DFT results

- TiVBr6 (P-31m): HSE06+D3(BJ) K0 17 GPa